When bulk InP (F-43m) in which 3.12% of the indium sites are occupied by hafnium (impurity density 6.1×10²⁰ cm⁻³) (periodic array of neutral dopants, at the undoped r2SCAN+rVV10 lattice, no spin-orbit coupling) is calculated with LAK on r²SCAN geometries (remark: not checked against measurements; dopant states pin the Fermi level, so the carrier count is an estimate), the average energy above E_V of the second-lowest majority-spin Hf d-derived level in the CB is 2.65 eV, the second-lowest majority-spin Hf d conduction-band level bottom above the VBM is 2.37 eV, the upper edge of the second-lowest majority-spin hafnium d level in the conduction band above the valence-band maximum is 2.77 eV, the occupied fraction of the second-lowest majority-spin Hf d-like level in the CB is 0.0 % and the fraction on the hafnium atom of the second-lowest majority-spin Hf d level in the conduction band is 31 %.